Simulation summary

Within one-shot HSE06 on r²SCAN+rVV10 orbitals and geometries, a vacuum-separated Hf0.5Zr0.5O2 (112) slab containing 12 cation planes and constructed from the tetragonal structure (space group P42/nmc) (indexed on a 3.6 × 3.6 × 5.2 Å cell, Hf and Zr in alternate planes, bare) (remark: not checked against measurements; it may have no barrier to the lower form; only metastable) is found to have a surface energy (mean of both faces) of 1.52 J/m2 and an energy relative to the bulk monoclinic (P21/c) phase of 416.8 meV per cation.

Within r²SCAN+rVV10, a vacuum-separated HfO2 (100) slab containing 5 cation layers and constructed from the monoclinic structure (space group P21/c) (bare) (remark: not checked against measurements) is found to have a surface energy (mean of both faces) of 2.43 J/m2, an energy relative to the bulk monoclinic (P21/c) phase of 824.1 meV per cation and a magnitude of the difference between its faces' vacuum levels of 0.25 eV.

Within one-shot HSE06 on r²SCAN+rVV10 orbitals and geometries, a vacuum-separated ZrO2 (010) slab containing 6 cation layers and constructed from the monoclinic structure (space group P21/c) (at +1.5% biaxial strain, bare) (remark: not checked against measurements) is found to have a surface energy (mean of both faces, relative to the equally strained crystal) of 1.40 J/m2, an energy relative to the bulk monoclinic (P21/c) phase without strain of 407.8 meV per cation and an energy of the equally strained crystal that it was cut from relative to the bulk monoclinic (P21/c) phase without strain of 6.3 meV per cation.

Experimentally, Ti (phase not stated) has a mean surface energy of 1.7 J/m² (high temperature, printed temperature unit doubtful). Within DFT (PBEsol), Ti(01-16) surface (space group #194) (unreconstructed, vicinal to (0001)) (remark: not checked against measurements) is found to have a surface energy of 2.25 J/m2.